Simulation summary

Y-Pt-Al compound Y4PtAl (#216)
functional: r2SCAN
D(EF): 0.92 per eV per atom

TmNi4P2 (thulium nickel phosphide) (#136)
functional: r2SCAN
D(EF): 0.68 per eV per atom